Q: What does r²SCAN+rVV10 give for the ligand transfer O* + CH3COCl → O-CO(CH3)* + Cl*, which hands Cl to a top Hf atom (originally bonded to 6 O) on bare monoclinic HfO2(-111) (1.31 nm² cell)?
A: The ZPE correction to the adsorption energy before reaction is 0.04 eV and the difference in zero-point vibrational energy between the product and the separated reactants is 0.09 eV.

Task: estimate the r²SCAN+rVV10 result for the etch step SF4(g) → F (on 1 Cu) + SF3 (on 1 O), with the surface's Cu-Cu, Cu-Cu, Cu-Cu, Cu-Cu and Cu-Cu formed, and Cu-Cu, Cu-Cu, Cu-Cu, Cu-Cu and Cu-Cu parted (SF4 breaking its S-F bond) on (111) face of Cu₂O with no preadsorbed species (simulation cell of 1.24 nm²) (remark: the reference surface relaxed to a lower form; the surface is metastable, as it has a lower form).
Answer: zero-point energy correction to the adsorption energy prior to reaction 0 eV and zero-point energy difference, product minus isolated reactants 0.00 eV

Task: estimate the r²SCAN+rVV10 result for the reaction GaCl3(g) + H* → GaCl2* + HCl(g) (exchange with a surface group; the molecule's Cl atom bonds to the surface group's H atom, and the rest of the molecule stays on the surface) at a surface N atom on H-passivated InN(000-1) (three-quarters of the surface atoms H-terminated, A = 1.30 nm² per cell).
Answer: ZPE correction to the adsorption energy of the unreacted adsorbed state 0.03 eV and zero-point vibrational energy (ZPVE) correction to the reaction energy between separated reactants and separated products -0.13 eV

Q: What does r²SCAN+rVV10 give for the reaction PH2C(CH3)3(g) → PH2* + C(CH3)3* (dissociative adsorption) at neighbouring atoms of two dimers in one row (bare Si and bare Si) on hydrogen-passivated (2×1) reconstruction of the silicon (001) surface, outside the reaction site (A = 2.36 nm² per surface cell)?
A: The ZPE correction to the adsorption energy of the unreacted adsorbed state is 0.04 eV and the zero-point vibrational contribution to the energy of reaction, with the separated reactants as the zero of energy and the product as the final state is -0.01 eV.

Q: What does r²SCAN+rVV10 give for the reaction CBr4(g) → CBr3* + Br* (dissociative adsorption) at the two atoms of one dimer (bare As and bare As) on clean (001) surface of GaAs in the β2(2×4) structure (dimer in the top layer, surface cell of 2.55 nm²) (remark: the adsorbed state is at another site)?
A: The ZPE correction to the adsorption energy of the unreacted adsorbed state is 0.00 eV.

Task: estimate the r²SCAN+rVV10 result for the reaction O-InMe2* + glycol → O-InMe(OCH2CH2OH)* + CH4 (co-reactant's ligand exchange; following O-H* + InMe3 → O-InMe2* + CH4; the grafted In is bonded to one O and one OH of the surface) on α-cristobalite SiO₂(101) with a single-silanol density of 4.9 nm⁻² (in-plane supercell area of 1.63 nm²) (remark: includes a rearrangement of the surface).
Answer: ZPE correction to the pre-reaction adsorption energy 0.00 eV

Q: What does r²SCAN+rVV10 give for the etch step SF4(g) → F (on 1 Zr) + SF3 (on 1 O and 2 Zr) (SF4 breaking its S-F bond) on bare monoclinic ZrO2(-111) (1.33 nm² cell)?
A: The zero-point energy correction to the adsorption energy prior to reaction is 0.02 eV and the zero-point energy difference, product minus isolated reactants is 0.03 eV.

Task: estimate the r²SCAN+rVV10 result for the reaction CoCp2 → Co(C5H5)* + C5H5* (dissociative adsorption) on bare Ru(0001) (1.01 nm² cell).
Answer: ZPE correction to the adsorption energy of the unreacted adsorbed state -0.10 eV and zero-point vibrational contribution to the energy of reaction, with the separated reactants as the zero of energy and the product as the final state -0.06 eV

Task: estimate the r²SCAN+rVV10 result for the ligand transfer F* + Ga(CH3)3 → CH3* + GaF(CH3)2, which hands CH3 to a top In atom (originally bonded to 6 F) on (01-12) InF₃ (surface area of 1.17 nm² per cell) (remark: a ligand has nearly transferred in the adsorbed state).
Answer: ZPE correction to the adsorption energy before reaction 0.04 eV

Task: estimate the r²SCAN+rVV10 result for the etch step (*NH)(*O)SiF2 + HCl(g) → (*O)SiClF2···*NH2 (HCl adding across the Si-N back bond; once the site has reacted with 1 HF) on a-Si₂N₂O with coverages of 1.7 nm⁻² for NH₂, 3.4 nm⁻² for OH and 3.4 nm⁻² for NH (on the Si atom with Si–F (1.58, 1.60 Å), Si–O (1.62 Å) and Si–N (1.68 Å) bonds in the starting structure, 1.18 nm² per cell) (remark: a proton is already shared or passed in the adsorbed state; one patch of a glass that a learned potential made; one site of one small amorphous model; the surface is metastable, as it has a lower form).
Answer: zero-point energy correction to the adsorption energy prior to reaction 0.13 eV

Task: estimate the r²SCAN+rVV10 result for the reaction O-H* + SnBr4 → O-SnBr3* + HBr (first ligand exchange) on OH-covered a-InGaZnO₄ with 6.9 OH sites per nm² (in-plane supercell area of 1.16 nm²) (remark: one patch of a glass that a learned potential made).
Answer: ZPE correction to the pre-reaction adsorption energy 0.02 eV

Task: estimate the r²SCAN+rVV10 result for the etch step (*N)2(*NH)Si(NH2) + HCl(g) → (*N)2(*NH)SiCl + NH3(g) (HCl replacing NH2) on β-phase Si₃N₄(0001) with mixed surface termination, 6.0 NH₂ plus 6.0 NH per nm² (surface area of 1.50 nm² per cell) (remark: a proton is already shared or passed in the adsorbed state).
Answer: ZPE correction to the adsorption energy before reaction 0.16 eV

Q: What does r²SCAN+rVV10 give for the reaction SiH2Cl2(g) + NH2* → NH(SiH2Cl)* + HCl(g) (exchange with a surface group; the two bonds swap partners) at a surface Al atom on otherwise clean AlN(10-10) (a neighbouring N bears H, 1.23 nm² cell) (remark: the reference surface relaxed to a lower form; the surface rearranged as it relaxed)?
A: The ZPE correction to the pre-reaction adsorption energy is 0.04 eV and the change in zero-point energy from isolated reactants to isolated products is -0.14 eV.

Q: What does r²SCAN+rVV10 give for the reaction Ga(CH3)3(g) → Ga(CH3)2* + CH3* (dissociative adsorption; Ga(CH3)2 goes to the P atom and CH3 to the Ga atom) at two bonded surface atoms (bare Ga and bare P) on clean In₀.₅Ga₀.₅P (110) (A = 1.36 nm² per surface cell) (remark: one random arrangement of the alloy)?
A: The ZPE correction to the adsorption energy of the unreacted adsorbed state is 0.04 eV.

Task: estimate the r²SCAN+rVV10 result for the reaction O-H* + Mn(EtCp)2 → O-Mn(EtCp)* + EtCpH (first ligand exchange) on hydroxylated α-Al₂O₃(0001) surface (15.3 bridging OH nm⁻²) (A = 1.37 nm² per surface cell) (remark: the gas's spin state is unsure).
Answer: ZPE correction to the adsorption energy of the unreacted adsorbed state 0.00 eV and zero-point vibrational energy (ZPVE) correction to the reaction energy between separated reactants and separated products -0.01 eV

Q: What does r²SCAN+rVV10 give for the etch step SOCl2(g) → Cl (on 1 Si) + SOCl (on 1 Ge) (SOCl2 breaking its S-Cl bond) on bare Si0.5Ge0.5(100), with buckled dimers (p(2×2)) (1.22 nm² cell) (remark: one random arrangement of the alloy)?
A: The zero-point energy correction to the adsorption energy prior to reaction is 0.02 eV and the zero-point energy difference, product minus isolated reactants is 0.02 eV.